DFT results

Task: estimate the HSE06 result for La on Hf's site next to Sc on Hf's site in HfZrO4 (space group Pc) (polar orthorhombic phase, Hf and Zr in alternate (001) planes, charge -1, spin 1/2, about C1 symmetry, nucleus: Zr with 7 O at 2.03 to 2.30 Å, 3.96 Å from the atom with the most spin) (remark: this charge is never the stable one).
Answer: f-projected spin magnetization within the atom's PAW sphere 0.001 electrons